DFT results

| Crystal | Symmetry | System | Functional | Remark | Result |
|---|---|---|---|---|---|
| NiNb2Ge2(100) | C2/m | t_film = 8.6 Å | DFT (r2SCAN) | - | surface energy 1.93 J/m² |
| Zr2NiAu3Al2 | P3m1 | Ti substituting for Zr (next to 6 Al, 7 Au and 1 Ni), 25% Ti | r2SCAN+rVV10 | - | density of states within about 0.4 eV of the Fermi level 0.492 states/eV per atom |
| MnRh5Cu2 | I4/mmm | neutral Mn vacancy, 32-atom cell | DFT-PBEsol | doubtful: it relaxed to a cell whose proportions differ from the given one's by over 8% | density of states within about 0.4 eV of the Fermi level 1.158 states/eV per atom; spin polarisation near the Fermi level 17.08 %; net spin moment of the cell 4.769 μB; largest spin moment on one atom 2.397 μB |
| K2TlBr3 | Immm | (001) surface, 13.9 Å film | DFT-PBEsol | - | ionization energy 4.82 eV |
| InZr6Hf | P-6m2 | neutral In self-interstitial (In_i), 24-atom supercell | DFT (r2SCAN) | - | largest shift of a host atom 1.921 Å |
| CoSc4Sb(110) | C2/c | t_film = 12.8 Å | DFT (r2SCAN) | - | mean distance to the nearest neighbour 2.643 Å; distance between the film's outermost nuclei 11.46 Å; shortest distance between two atoms 2.441 Å |
| ZrSe2 | R-3m | 2D form, 2-layer stack | r2SCAN+D3(BJ)-ATM | doubtful | electron effective mass 0.40 electron masses |
| AlGa2MgCa(100) | I-4m2 | t_film = 8.5 Å | DFT (r2SCAN) | - | calculated band gap 0.00 eV |
| HgGeTe | P3m1 | neutral Ge monovacancy (V_Ge), 27-atom supercell | HISS | - | density of states within about 0.4 eV of the Fermi level 0.219 states/eV per atom |
| ZrGe5N8 | I-4 | neutral Ge vacancy (site 2 of 2), 28-atom cell | DFT-PBEsol | doubtful: the cell, or its vacuum, may be too small for this result | net spin moment of the cell 2 μB; largest spin moment on one atom 0.494 μB |
| Ir3Ru | P4/mmm | neutral Ru monovacancy (V_Ru), 32-atom supercell | SG4 | - | density of states within about 0.4 eV of the Fermi level 0.957 states/eV per atom |
| ordered Mg0.25Cd0.25Hg0.5S | P-4m2 | - | DFT (r2SCAN) | - | energy of mixing from MgCd3S4 and MgHg3S4 in the P-4m2 structure 1.830 meV/atom |
| SnTa3 | Pm-3n | Au substituting for Sn (Au_Sn), 1 of 8 replaced | DFT (r2SCAN) | - | density of states within about 0.4 eV of the Fermi level 0.940 states/eV per atom |
| SnZnKCs | Amm2 | neutral Cs-on-K antisite defect (Cs_K), 32-atom host supercell, chemical potentials taken from the elemental phases | DFT (r2SCAN) | - | formation energy -0.14 eV |
| TlSe-type In0.5Ga0.5Se(100) | I4/mcm | t_film = 8.1 Å | DFT (r2SCAN) | - | surface energy 0.13 J/m² |
| Bi2CoLa4(100) | I4/mmm | t_film = 12.4 Å | hybrid DFT (HSE06) | - | work function 2.89 eV |
| GaNi2V(110) | P4/mmm | t_film = 7.4 Å | DFT-PBEsol | - | density of states within about 0.2 eV of the Fermi level 0.878 states/eV per atom |
| CaMnRuSi2 | I-4m2 | (100) surface, 6.0 Å film | BEEF-vdW | - | work function 4.24 eV |
| Zn2LaMg2 | - | (100)-oriented film, ~9 Å thick, indexed on the ordered crystal's axes, outermost La replaced by Ce | DFT (r2SCAN) | doubtful: the cell isn't fully relaxed | density of states within about 0.2 eV of the Fermi level 0.811 states/eV per atom; spin polarisation near the Fermi level 27.54 %; largest spin moment on one atom 1.198 μB |
| SnTiS3Se | Pm | 2D form, 2-layer stack | rVV10 | doubtful | electron affinity 5.81 eV |
| PtCaAs(11-20) | P-6m2 | t_film = 4.2 Å | DFT (r2SCAN) | - | mean distance to the nearest neighbour 2.556 Å; distance between the film's outermost nuclei 3.088 Å; shortest distance between two atoms 2.394 Å |
| WC-type TaN | - | - | TPSS | - | density of states within about 0.4 eV of the Fermi level 0.051 states/eV per atom |
| PbMnTeO6 | P312 | neutral F in an interstitial position (F_i), 27-atom supercell | r2SCAN-L | not the ground state | net spin moment of the cell 8 μB; largest spin moment on one atom 2.621 μB |
| NiCuSbS3 | P212121 | - | PET-OMat-S (machine-learned potential) | - | formation energy -0.31 eV per atom |